DFT results

According to GGA-PBEsol, Au3Cu (Pm-3m, #221) (uniaxial strain ε = -4.5% along [111]) has a uniaxial normal stress (compression negative) of -6.382 GPa.
According to rVV10, AlSCl (P3m1, #156) (uniaxial strain ε = +1% along [1-100]) has a volume of 23.6 Å³/atom.
According to PET-OMat-S (machine-learned potential), Mo2Sn3Sb (Fmm2, #42) has a volume of 21.0 Å³/atom.
According to PET-MAD-S 1.6 (machine-learned potential), Ta2GaC (R3m, #160) has a volume of 14.1 Å³/atom.
At the HSE level, SrNi2In2 (I4/mmm, #139) shows a formation enthalpy of -0.19 eV/atom.
At the r²SCAN level, MoP2 (C2/m, #12) (under biaxial strain of -1.5% in the (001) plane) (remark: without LO-TO splitting) shows a highest-frequency Γ mode without LO–TO splitting of 488 cm^-1.
At the GGA-PBEsol level, Mg8Ir2MnCu (P422, #89) (remark: not the ground state) shows a formation enthalpy of -0.12 eV/atom.
At the r²SCAN level, BaSrS2O6 (R-3, #148) (remark: doubtful: two programs disagree under PBEsol) shows an electron band mass of 1.58 m_0.
According to PET-MAD-S 1.6 (machine-learned potential), Ga4Sn2TeS (I-4, #82) has a volume of 27.6 Å³/atom.
According to HSE06+D3(BJ), sudovikovite (PtSe2) (strained +1.5% in shear between [11-20] and [0001]) (remark: doubtful: it relaxed to a cell whose proportions differ from the given one's by over 8%) has an electronic density of states near the Fermi level (within about 0.2 eV) of 0.175 states/eV per atom, a mean carrier speed at the Fermi energy of 3.918 10⁵ m/s, an E_strain of 0.788 meV atom⁻¹ and a tangential stress of 0.927 GPa.
At the r²SCAN+rVV10+SOC level, AuAlSeS (Pma2, #28) shows a computed Eg of 1.52 eV.
At the r²SCAN level, TiNb2MoN4 (Pmm2) shows a unit-cell edge length a of 2.927 angstrom, a cell parameter along the b axis of 5.487 angstrom, a unit cell dimension c of 5.066 angstrom, a crystallographic density Dx of 7.871 g/cc and a mean NN distance of 2.161 angstrom.
According to r²SCAN, AuCuHgSiS4 (I-4, #82) has a crystallographic density Dx of 6.252 g/cc, a mean NN distance of 2.267 angstrom, a unit-cell edge length a of 5.580 angstrom, a unit cell dimension c of 10.53 angstrom and an avg. NN distance at the Au site (4 neighbors) of 2.503 angstrom.
According to r²SCAN+rVV10, V2B3 (Cmcm, #63) has an electronic density of states near the Fermi level (within about 0.2 eV) of 0.374 states/eV per atom.
According to GGA-PBEsol, Cu2SiS3 (Cmc21) (-1% uniaxial strain along [100]) has a volume of 17.0 Å³/atom.
At the rSCAN level, BaPt4Mg (F-43m, #216) shows an electronic density of states near the Fermi level (within about 0.2 eV) of 0.806 states/eV per atom.